Computed values

Cl-terminated Si(100)-(2×1) (one Cl per dimer atom), etch step (*Si)2(*SiCl)Si• + HCl(g) → (*Si)2(*SiCl)SiCl + H(g) (the dangling bond taking Cl from HCl), 1.18 nm² supercell
functional: RPBE//r²SCAN+rVV10
remark: not checked against measurements
reaction energy (from the separated reactants to the separated products): 0.72 eV

the reaction SiI3CH2CHCH2* → CH2CHCH2* + SiI3* on Si-terminated CoSi2(111)
functional: RPBE//rev-vdW-DF2
remark: not checked against measurements
reaction energy (each species adsorbed separately): -0.54 eV

TiN (100), bare, reaction AcOH → OAc* + H* (by O-H scission, with the H going to the surface's N; AcOH = acetic acid), 1.16 nm² surface unit cell
functional: r²SCAN+rVV10
remark: not checked against measurements
reaction energy (from the separated reactants to the adsorbed products): -1.87 eV

Cl transfer from adsorbed cyclo[CH(SiCl)CHCHCHCH] to the Si-terminated PtSi(011) surface (indexed with b < a < c) to form adsorbed cyclo[CH(Si)CHCHCHCH]
functional: rev-vdW-DF2
remark: not checked against measurements
reaction energy (each species adsorbed separately): -0.18 eV

reaction Mo((CH3)3CN)2Cl* → Mo((CH3)3CN)2* + Cl* on Mo(110)
functional: r²SCAN+rVV10//rev-vdW-DF2
remark: this method puts whole depositions too far uphill; a ligand is bound by another atom than usual
reaction energy (each species adsorbed separately): -1.19 eV

reaction MoH(NH2)Cp2* → Mo(NH2)Cp2* + H* on Mo/N-terminated β-Mo2N(001)
functional: optB88-vdW//rev-vdW-DF2
remark: this method puts whole depositions too far uphill
reaction energy (each species adsorbed separately): 0.07 eV

SiCl* + H* → HCl* + Si* on the silicon-terminated (10-12) surface of TaSi2
functional: rev-vdW-DF2
remark: not checked against measurements
reaction energy (each species adsorbed separately): 1.36 eV

the reaction Rh(Cp)* → Rh(cyclo[CCHCHCHCH])* + H* on Al/Rh-terminated RhAl(110)
functional: rev-vdW-DF2
remark: this method puts whole depositions too far uphill
reaction energy (each species adsorbed separately): 0.70 eV

the reaction SiFI* → SiF* + I* on Si-terminated NbSi2(10-12)
functional: rev-vdW-DF2
remark: not checked against measurements
reaction energy (each species adsorbed separately): -0.95 eV

dissociation of SiI2OC(CH3)(CHC(CH3)(O))* into acac* and SiI2* on Ru/Si-terminated RuSi(110) (CsCl structure), acac: acetylacetonate
functional: rev-vdW-DF2
remark: not checked against measurements
reaction energy (each species adsorbed separately): 0.76 eV

surface reaction PH(ads) → H(ads) + P(ads) on hexagonal MoSi2(10-11) with Si termination
functional: rev-vdW-DF2
remark: not checked against measurements
reaction energy (each species adsorbed separately): -0.69 eV

reaction SiBr* → Br* + Si* on Si-terminated HfSi(210) (axes b < c < a)
functional: optB88-vdW//rev-vdW-DF2
remark: not checked against measurements
reaction energy (each species adsorbed separately): -0.40 eV

bare ruthenium(0001), reaction [C5H7O2]* + Ru(chd)(CO)3 → [C5H7O2]Ru(chd)(CO)2* + CO (Ru(chd)(CO)3 = tricarbonyl(1,3-cyclohexadiene)ruthenium) at a full inhibitor layer of acetylacetone (enol) (bound by Hacac → C5H7O2* + ½ H2; 2.5 per nm²), less one molecule per cell,, 1.57 nm² surface unit cell
functional: optB88-vdW//r²SCAN+rVV10
remark: not checked against measurements
reaction energy (from the separated reactants to the adsorbed products): -1.17 eV
reaction energy (from the separated reactants to the separated products): 0.55 eV

HfAl2O5 glass, reaction Hf-O + H2O → Hf-OH + H-O of one molecule with one Hf-O bond, mean of representative bonds, n = 3
functional: PBE0-D3(BJ) on r²SCAN+rVV10 geometries
remark: the same calculation in r2SCAN+rVV10 missed its lab check on reaction energies; a learned potential made the glass; the search is unsure in glasses with a metal; many such bonds gave no path; at some sites the attacked bond doesn't fully break
reaction energy (from the free gas and the empty glass, negative if favourable): 0.12 eV

amorphous WO3 with 4.1 OH/nm² (model of the native oxide on W), reaction H2 → H* + H*, 1.46 nm² surface unit cell
functional: ωB97M-V//r²SCAN+rVV10
remark: not checked against measurements; one patch of a glass that a learned potential made
reaction energy (from the separated reactants to the adsorbed products): 0.79 eV

non-crystalline Si3N4 with 4.3 surface NH2 and 4.3 surface NH per square nanometer, reaction N-H* + Ru(EtCp)(dmpd) → N-Ru(dmpd)* + EtCpH (Ru(EtCp)(dmpd) = (2,4-dimethylpentadienyl)(ethylcyclopentadienyl)ruthenium) at a full inhibitor layer of acetylacetone (enol) (bound by Hacac + NH2* → C5H7O2* + NH3; 3.4 per nm²), less one molecule per cell,, 1.16 nm² surface unit cell
functional: rev-vdW-DF2//r²SCAN+rVV10
remark: not checked against measurements; its edge-sharing tetrahedra may be unusually reactive; one patch of a glass that a learned potential made; the slab has a lower form
reaction energy (from the separated reactants to the separated products): 2.37 eV

borophosphosilicate glass (BPSG) with 3 B and 2 P atoms per 14 Si atoms (Si28B6P4O75 cell), reaction P=O + H2O → P(OH)-OH of one molecule with one P=O bond, at one 1.46 Å bond picked for a low product, with the attacked P bonded to 4 O, and the double bond's O to 1 P
functional: PBE0-D3(BJ) on r²SCAN+rVV10 geometries
remark: the same calculation in r2SCAN+rVV10 missed its lab check on reaction energies; the glass is a bond-switching model; other bonds change too
reaction energy (from the free gas and the empty glass, negative if favourable): -0.78 eV

dissociation of adsorbed SiF3N(CH3)2 into SiF2N(CH3)2* and F* on Si-terminated t-WSi2(112) (tetragonal)
functional: optB88-vdW//rev-vdW-DF2
remark: not checked against measurements
reaction energy (each species adsorbed separately): -1.11 eV

SiO2 glass, reaction Si-O + CH3OH → Si-OCH3 + H-O of one molecule with one Si-O bond, one site chosen for a low-lying TS, d(Si–O) = 1.63 Å, ∠Si–O–Si = 125°, 4 O on the attacked Si, 2 Si on the leaving O
functional: r²SCAN+rVV10
remark: this method missed its lab check on reaction energies; a learned potential made the glass
reaction energy (from the free gas and the empty glass, negative if favourable): -0.72 eV

surface reaction NH_ad → H_ad + N_ad on the Ni termination of δ-Ni2Si(100) (unit cell with b < a < c)
functional: r²SCAN+rVV10//rev-vdW-DF2
remark: not checked against measurements
reaction energy (each species adsorbed separately): 0.51 eV

otherwise clean, 2×1-reconstructed (001) face of silicon with rebonded steps of type SB, reaction CH3* + H* → CH4(g) (recombinative desorption) at the two atoms of the upper terrace's last dimer (Si-CH3 and Ge-H), surface cell area 4.73 nm²
functional: rev-vdW-DF2//r²SCAN+rVV10
remark: not checked against measurements; a structure isn't fully relaxed; other bonds change too; the steps were kept buckled, though a level form with spins is lower in some methods
reaction energy (to the separated products): 1.05 eV

cyclo[CCCH2CHCCHCH2CH]* + O* → cyclo[CCCH2CHCCCH2CH]* + OH* on Ir(111)
functional: optB88-vdW//rev-vdW-DF2
remark: not checked against measurements
reaction energy (each species adsorbed separately): 0.20 eV

reaction of adsorbed TiHI3 with adsorbed H to form adsorbed TiI3 and adsorbed H2 on the Al-terminated (110) facet of Al3Ti
functional: optB88-vdW//rev-vdW-DF2
remark: this method puts whole depositions too far uphill
reaction energy (each species adsorbed separately): 0.51 eV

cleavage of one H atom from adsorbed CHCHC to form CHCC* and H* on the Sc/Si termination of ScSi(010) (axes chosen so that c < a < b)
functional: rev-vdW-DF2
remark: not checked against measurements; the program warned about an electronic state
reaction energy (each species adsorbed separately): 0.42 eV